According to DFT-r2SCAN, an O atom (bonded to 1 In, 1 Ga and 1 Zn; 3.13 Å from the defect) at an O vacancy holding two H (charge +2; as one H on metal and a hydroxyl; the missing O was bonded to 2 In, 1 Ga and 1 Zn; nearest metals Ga at 1.7 Å, Zn at 2.0 Å, In at 2.6 Å, In at 2.9 Å and Ga at 3.1 Å) in low-density amorphous structure of InGaZnO4 at 5.53 grams per cubic centimetre (remark: such values missed their lab check; a learned potential made the glass) has a C_Q(¹⁷O) of 5.88 MHz and an EFG asymmetry parameter η of 0.21.